Simulation summary

- yttrium zirconium nitride YZr4N6 (space group Cmcm, No. 63), dilute limit of Ag doping: r2SCAN solution energy of Ag 1.86 eV, solution energy of Ag referenced to its chemical potential at saturation 1.86 eV, lattice volume change per dissolved silver atom 2.4 Å3